Relaxed structures from a DFT study of NH on S's site in free-standing monolayer 1T-SnS2

They can include metastable forms and reference structures, such as a clean host or a free molecule. Learned potentials proposed many of the starting structures, and made any amorphous part.

A slab (HNS71Sn36, charge +1, net moment 1 μB), relaxed in HSE06:
109
Lattice="21.9573 0 0 -10.9787 19.0156 0 0 0 19" pbc="T T F"
S 1.871 1.034 7.817
S 20.09 1.035 7.814
S 0.001 4.272 7.816
S 3.669 4.231 7.934
S 18.288 4.232 7.933
S 10.98 16.891 7.934
S 5.519 1.059 7.965
S 9.161 1.064 8.043
S 12.797 1.064 8.041
S 16.438 1.06 7.962
S 7.335 4.233 8.021
S 14.623 4.233 8.02
S -1.847 7.42 7.966
S 1.847 7.419 7.965
S 5.503 7.405 8.021
S 16.455 7.405 8.023
S -3.672 10.571 8.045
S -0.001 10.577 8.029
S 3.672 10.571 8.043
S -5.49 13.719 8.046
S 5.49 13.72 8.042
S 9.148 13.717 8.021
S 12.811 13.717 8.023
S -7.306 16.875 7.967
S -3.649 16.896 8.029
S 3.649 16.896 8.026
S 7.307 16.875 7.962
S 10.978 4.23 8.056
S 9.156 7.399 8.056
S 12.803 7.399 8.057
S 7.323 10.562 8.057
S 10.979 10.557 8.057
S 14.636 10.563 8.059
S -1.834 13.731 8.056
S 1.833 13.732 8.054
S 0 16.906 8.054
Sn 3.651 0.005 9.348
Sn 18.307 0.005 9.342
Sn 0.001 0.093 9.279
Sn -1.749 3.124 9.279
Sn 1.75 3.123 9.284
Sn 0 6.328 9.348
Sn 5.462 3.169 9.412
Sn 16.496 3.169 9.412
Sn -3.645 6.315 9.415
Sn 3.646 6.315 9.412
Sn -9.162 15.871 9.416
Sn 9.163 15.87 9.412
Sn 7.316 -0.001 9.465
Sn 14.642 -0.001 9.463
Sn 9.143 3.17 9.506
Sn 12.815 3.171 9.504
Sn 7.317 6.338 9.484
Sn 10.979 6.341 9.513
Sn 14.641 6.337 9.484
Sn -5.486 9.502 9.509
Sn -1.827 9.506 9.469
Sn 1.828 9.506 9.465
Sn 5.487 9.502 9.506
Sn 9.151 9.507 9.513
Sn 12.807 9.507 9.514
Sn -7.323 12.682 9.51
Sn -3.657 12.679 9.516
Sn 0 12.679 9.502
Sn 3.658 12.679 9.513
Sn 7.324 12.682 9.504
Sn 10.979 12.68 9.485
Sn -1.828 15.846 9.502
Sn 1.829 15.846 9.501
Sn -5.489 15.85 9.47
Sn 5.49 15.85 9.463
Sn 0 19.013 9.512
N 0 2.113 10.166
S 3.562 2.108 10.804
S 18.397 2.106 10.801
S -1.775 5.199 10.803
S 1.777 5.2 10.804
S -9.194 18.048 10.804
S 9.193 18.049 10.801
S 7.269 2.115 10.912
S 14.69 2.115 10.91
S 5.455 5.262 10.894
S 16.504 5.261 10.894
S -3.635 8.407 10.914
S 0.002 8.4 10.883
S 3.636 8.407 10.912
S -1.825 11.603 10.948
S 1.827 11.602 10.945
S -7.345 14.833 10.915
S -3.673 14.803 10.948
S 3.675 14.803 10.944
S 7.346 14.834 10.911
S 10.978 14.831 10.895
S -5.533 17.987 10.883
S -1.847 17.966 10.945
S 1.849 17.966 10.944
S 5.536 17.986 10.879
S 10.98 2.113 10.954
S 9.136 5.279 10.952
S 12.823 5.279 10.952
S 7.31 8.442 10.952
S 14.648 8.441 10.954
S 10.979 8.452 10.967
S -5.489 11.621 10.958
S 5.49 11.622 10.954
S 9.153 11.634 10.952
S 12.804 11.634 10.954
S 0.001 14.79 10.954
H -0.002 2.112 11.186
